bare W(110) surface, S atom (bonded to H and C, and to 2 W of the surface) of intact adsorbed EtSH, coverage 0.88 per nm² by RPBE ΔSCF on r2SCAN+rVV10 geometries (remark: not checked against measurements; at best metastable, as a reacted form is lower) -> core-level S 2p3/2 binding-energy shift (relative to S bonded to H and C in gaseous EtSH, after adding the adsorbate-free surface's work function) -0.39 eV
intermediate in the aqueous cleavage of the Si-C bond of Si(OH)2F-CH2SiH3 (a cluster model of SiC or SiCO) by F⁻, 3 further explicit waters, etchant at 1 mol/L, associative path; at this point: adduct by B3LYP-D4/C-PCM -> Si-C bond distance (bond to the leaving group) 1.876 angstrom
bare Co(0001), surface Co atom (bonded to H and 9 Co; level with the adsorbate-free surface's top heavy atom; one of 2 alike) beside reacted PhSH (split into C6H5S (on Co) and H (on Co)), coverage 1.19 per nm² by r2SCAN ΔSCF on r2SCAN+rVV10 geometries (remark: its lab check passed, but had no case like this; its calibration, in a metal, may not carry over; other products may be lower; about the mean of a spin-split line) -> cobalt 2p3/2 electron binding energy below the Fermi level after calibration against a single experimental peak 778.38 eV
a free-standing (110) film of 8 cation layers cut from polar orthorhombic (Pca21) Hf0.5Zr0.5O2, polar axis c, Hf and Zr in alternate planes, bare by one-shot HSE06 on r2SCAN+rVV10 orbitals and geometries (remark: not checked against measurements) -> specific surface energy (mean of both faces) 1.59 J/m², relative energy ΔE referenced to monoclinic P21/c bulk 524.0 meV per cation, ΔE<sub>bulk</sub> of the parent phase relative to the m-phase (P21/c) 66.7 meV per cation
interstitial Cl in amorphous In-Ga-Zn oxide (In:Ga:Zn = 2:3:1), at a site where it rests at charge -1 as a chloride ion, with Cl bonded to In at 2.48 Å, In at 2.70 Å, In at 2.76 Å, Fermi level at the conduction band minimum, against ½Cl2 by HSE06 (relaxed in HSE06) (remark: a learned potential made the glass; not checked against measurements; one site in one model) -> ΔE<sub>f</sub> (charge -1) -0.63 eV
Zn adatom on a free-standing 1H-MoSe<sub>2</sub> monolayer containing a single top-layer Se vacancy by RPBE on r2SCAN+rVV10 geometries (remark: not checked against measurements) -> crossing barrier from the upper face to the lower face, with the landed adatom as initial state 4.06 eV, ΔE‡ for upward passage through the sheet, relative to the landing site on the lower face 3.70 eV
Hacac adsorbed on Ni/Si-terminated NiSi(111), Hacac: acetylacetone (enol) by r2SCAN+rVV10//rev-vdW-DF2 (remark: the same calculation in rev-vdW-DF2 missed its lab check on binding energies) -> Gibbs adsorption energy within the harmonic approximation at 200 °C and 10 Pa -0.60 eV, Gibbs adsorption energy within the harmonic approximation at 300 °C and 10 Pa -0.28 eV, Gibbs adsorption energy within the harmonic approximation at 400 °C and 10 Pa 0.04 eV
amorphous InGaZnO4, O atom (bonded to 1 In, 2 Ga and 1 Zn; 3.21 Å from the defect) at interstitial H (charge -1; as H on metal; nearest metals Ga at 1.7 Å, Zn at 1.7 Å, Zn at 2.8 Å, Ga at 3.1 Å and Zn at 3.2 Å) by r2SCAN (remark: not checked against measurements; a learned potential made the glass; usually not the lowest form at this charge; without the cell's charged background, about 0.2 eV higher per unit of positive charge; with the core hole its sign may differ) -> O 1s BE shift (initial state only) vs. mean O BE of the defect-free film -0.34 eV, defect-induced initial-state shift in the O 1s binding energy of the same atom -0.23 eV
Cu in Fm-3m, cubic, free-standing wire, 0.48 nm across and running along [111],, 10 atoms per repeat by PBEsol on rescaled r2SCAN geometries (remark: not checked against measurements; partly reconstructed from the ideal cut) -> formation energy per atom relative to the parent bulk crystal at 0 K 1.168 eV/atom, excess energy normalized by the nominal surface area at 0 K 2.00 J/m²
XeF<sub>2</sub> on an a-Si<sub>3</sub>N<sub>4</sub> slab with 4.3 NH<sub>2</sub> and 4.3 NH per nm², coverage 0.86 per nm², intact by ωB97M-V//r2SCAN+rVV10 (remark: not checked against measurements; one small patch, and a learned potential made the glass; the surface is metastable, as it has a lower form; at best metastable, as a reacted form is lower in r2SCAN+rVV10) -> adsorption energy, negative when adsorption is favourable -0.52 eV
fcc Cu(111) / Ta-terminated CuAl2-type Ta2Si(110) junction, listed from the bottom up, matched at 4:1 surface cells, strained by up to 0.2%, each crystal's close-packed rows turned from the last one's by 29° by r2SCAN (remark: an idealized interface; a lower structure may exist) -> vertical spacing between the top Cu plane and the bottom Ta<sub>2</sub>Si plane 0.98 angstrom, interfacial Cu-Si bond length (shortest), lower Cu and upper Ta<sub>2</sub>Si 2.34 angstrom, interfacial Cu-Ta bond length (shortest), lower Cu and upper Ta<sub>2</sub>Si 2.76 angstrom
LaRu<sub>3</sub>Si<sub>2</sub> (lanthanum ruthenium silicide) in P6/mmm, hexagonal, r2SCAN structure by LAK -> ballistic conductance per unit area across the (0001) plane 0.282 ×10¹⁵ S/m², ballistic conductance per unit area across the (10-10) plane 0.138 ×10¹⁵ S/m², ballistic conductance per unit area across the (11-20) plane 0.136 ×10¹⁵ S/m², ballistic conductance per unit area across the (10-11) plane 0.266 ×10¹⁵ S/m²
N<sub>2</sub>H<sub>4</sub> adsorbed on Mo(110) with an Br precoverage of 6.2 nm⁻², 1.12 nm² cell by rev-vdW-DF2 -> d(N_ads–Mo_surf), shortest 2.27 angstrom, N–H bond distance in the adsorbate 1.03 angstrom, length of the N–N bond in the adsorbed state 1.47 angstrom
aqueous cleavage of the Si-Si bond of Si(OSiH3)(SiH3)(OH)-SiH3 (a cluster model of silicon with oxygen) by water, 3 further explicit waters, in pure water, associative path by r2SCAN-D4/SMD//B3LYP-D4 (remark: this method missed its lab check; the change with temperature is unreliable) -> base-10 logarithm of the per-bond Eyring rate (s⁻¹) in neat water at 80 °C 0.0, base-10 logarithm of the per-bond Eyring rate (s⁻¹) in neat water at 160 °C 0.7
the reaction cyclo[CH(SiI)CHCHCHCH]* → (Cp)* + SiI* on Sc/Si-terminated ScSi(010) (axes c < a < b) by r2SCAN+rVV10//rev-vdW-DF2 (remark: the same calculation in rev-vdW-DF2 missed its lab check; the path may rise further; a lower path, on which other bonds change too, may exist; the barrier may be far too high, as the path may not begin at the reactant's lowest pose; only an estimate, as no saddle converged) -> E<sub>TS</sub> − E<sub>IS</sub>, with the adsorbed reactant as initial state 0.95 eV
clean AlN (10-10), reaction Ga(C2H5)3(g) → Ga(C2H5)2* + C2H5* (dissociative adsorption; Ga(C2H5)2 goes to the N atom and C2H5 to the Al atom) at two bonded surface atoms (bare Al and bare N), 1.23 nm² cell by r2SCAN+rVV10 -> d_Ga-N (new bond, final state) 1.91 angstrom, d_C-Al (new bond, final state) 2.02 angstrom
initially bare TiN(100), after replacing 1.4 N per nm² by 3 Cl each, reaction N(surface) + 3/2 Cl2(g) → 3 Cl(surface) + 1/2 N2(g), 0.71 nm² cell by r2SCAN+rVV10 (remark: not checked against measurements) -> average reaction energy from zero to this coverage -5.56 eV
Ca–H bond in gas-phase CaH by CCSD(T)//ωB97X-D3(BJ) (remark: not checked against measurements) -> BDE(0 K) 1.64 eV
aqueous conversion of [Cu(C3H6NO3)(H2O)2] (distorted seesaw, singlet, ligand bound by 1 alcohol OH and 1 amine N, protonated at coordinated alcohol O) to [Cu(C3H6NO3)(H2O)3] (tetrahedral, singlet, ligand bound by 1 amine N, protonated at alcohol O), balanced by liquid water; ligand, in any protonation state: L-serinate by ωB97M-V/SMD//B3LYP-D4 with no outer waters (remark: not checked against measurements; a structure keeps a stray imaginary mode) -> standard Gibbs energy difference (products − reactants) at 25 °C 15.7 kJ/mol
gaseous pentamethoxotantalum (Ta(OMe)5), C atom (bonded to 3 H and O; one of 5 alike), isolated molecule by r2SCAN on r2SCAN+rVV10 geometries -> ground-state partial charge on C from Bader analysis 0.57 e, net Bader charge of the core-ionized carbon atom, core-hole charge included -0.54 e, max–min spread in initial-state C 1s chemical shifts among like atoms 0.13 eV
reaction IrF(a) → Ir(a) + F(a) on IrAl(110) with a mixed Al/Ir termination by harmonic transition-state theory on rev-vdW-DF2 (remark: this method missed its lab check on barriers) -> 200 °C forward rate constant, log10(k/s⁻¹) 1.7, 300 °C forward rate constant, log10(k/s⁻¹) 3.6, 400 °C forward rate constant, log10(k/s⁻¹) 4.9, lg(k<sub>rev</sub>/s⁻¹) at 300 °C, site-normalised, unit coverages 5.0
MoF<sub>4</sub>* → MoF<sub>3</sub>* + F* on the Mo/Si-terminated (110) surface of tetragonal MoSi<sub>2</sub> by harmonic transition-state theory on r2SCAN+rVV10//rev-vdW-DF2 (remark: the same calculation in rev-vdW-DF2 missed its lab check on barriers) -> 200 °C forward rate constant, log10(k/s⁻¹) 5.1, 300 °C forward rate constant, log10(k/s⁻¹) 6.5, 400 °C forward rate constant, log10(k/s⁻¹) 7.4, lg(k<sub>rev</sub>/s⁻¹) at 300 °C, site-normalised, unit coverages 5.8
amorphous phase of In-Ga-Zn-O with 1:1:2 cation stoichiometry, O atom (bonded to 1 In, 1 Ga and 2 Zn; 3.13 Å from the defect) at interstitial H (charge -1; as a hydroxyl; nearest metals Zn at 2.3 Å, Zn at 2.3 Å, Ga at 2.5 Å, Ga at 2.8 Å and In at 3.0 Å) by LAK on r2SCAN geometries (remark: such values missed their lab check; a learned potential made the glass; metals trap two of the electrons, and in HSE06 such forms are almost never as stable as charge +1) -> ¹⁷O NMR quadrupolar coupling parameter C_Q -1.90 MHz
gas-phase DI channel e⁻ + WCl<sub>2</sub>Br<sub>3</sub> → 2e⁻ + WClBr<sub>3</sub>⁺ + Cl by ωB97M-V//ωB97X-D3(BJ) (remark: not checked against measurements) -> E<sub>th</sub> (thermochemical, 0 K) 10.62 eV